DFT results

At the GGA-PBE level, the (101) surface of Bi2O2Se [I4/mmm] (7.3 Å film) shows an ionization potential of 4.64 eV. Measurements on Bi2O2Se (I4/mmm) find an ionisation energy of 5.1 eV (n-type, valence band level).
At the DFT-LDA level, Co substituting for In in InGaSe2 [R3m] (1 in 7) shows a max. atomic spin moment m_s of 1.749 μB.
According to GGA-PBEsol, a slab cut parallel to the (100) plane of magnesium fluoride (MgF2) (thickness ≈ 9 Å, H substituted for the outermost F) has a CBM depth below vacuum of 2.29 eV.
At the GGA-PBEsol level, a neutral vacancy on the nickel sublattice in Na2NiO2 [P-3m1, No. 164] (35-site supercell) (remark: doubtful: the moment doesn't fit the electron count, so bands are partly filled on this k-mesh) shows a total spin moment m_s of the cell of 5.775 μB and a max. atomic spin moment m_s of 0.674 μB.
According to GGA-PBEsol, SnGe3Si2N8 [Pm] (remark: doubtful) has an enthalpy of formation of -0.36 eV/atom.
According to PBE+D3(BJ), a neutral niobium-on-molybdenum antisite (site 1 of 2) in NbWMo2S8 [P1, No. 1] (24-site supercell) has a mean outward relaxation of the nearest neighbours around the defect of 0.034 Å and a largest atomic shift in the host crystal of 0.046 Å.
According to PBEsol+D3(BJ), Al2GaAs3 [Cc] (remark: doubtful: it includes the strain energy of another functional's geometry) has an enthalpy of formation of -0.35 eV/atom.
At the GGA-PBEsol level, a slab cut parallel to the (11-20) plane of CoCu (thickness ≈ 7 Å, Al substituted for the outermost Co) shows a mean nearest-neighbour distance of 2.412 Å, a height difference Δz between the highest and lowest atoms of 6.200 Å and a nearest-neighbour distance from a substitution site to the rest of the slab of 2.432 Å.
At the r²SCAN+D3(BJ) level, InGaSeTe [R3m] (remark: doubtful: it includes the strain energy of another functional's geometry) shows an enthalpy of formation of -0.48 eV/atom.
At the MACE-MPA-0 (machine-learned potential) level, TiNbN2 [P-6m2, No. 187] shows an elastic stiffness constant C44 of 152.3 GPa, a Voigt-Reuss-Hill Poisson ratio ν_VRH of 0.247, a longitudinal sound velocity v_l (polycrystalline) of 8.717 km s⁻¹, a transverse wave speed c_T in a polycrystalline solid of 5.055 km s⁻¹ and a Debye temperature from elastic wave velocities of 771.1 K.
According to r2SCAN meta-GGA, the (10-10) surface of YAuSn [P63mc] (8.2 Å film) has a density of states within about 0.2 eV of the Fermi energy of 0.440 states/eV per atom.
At the GGA-PBEsol level, GeBiTe2 [R-3m, No. 166] shows a length of lattice vector a of 4.139 Å and a c of 23.03 Å.
According to rev-vdW-DF2, Sn2Ge2Se3Te [Pm, No. 6] has a length of lattice vector a of 4.624 Å, a b lattice parameter of 4.089 Å, a c of 11.42 Å, a mass density of 5.745 g cm⁻³, a mean nearest-neighbour distance of 2.687 Å and a β (conventional cell) of 90.12 deg.
At the MACE-MPA-0 (machine-learned potential) level, a neutral Hg-on-Mg antisite in HgMgS2 [P3m1] (36-atom cell, from the pure elements) shows an E_f of 2.62 eV.
At the GGA-PBE level, the (110) surface of Mg2ZnPd [Fm-3m] (11.4 Å film) shows a mean nearest-neighbour distance of 2.743 Å, a vertical distance between the film's topmost and bottommost nuclei of 9.370 Å and a shortest interatomic contact of 2.647 Å.
At the DFT-LDA level, a freestanding sheet of PdTaNbS6 [Cm, No. 8] (1-layer-thick film) shows a density of states within about 0.2 eV of the Fermi energy of 0.161 states/eV per atom.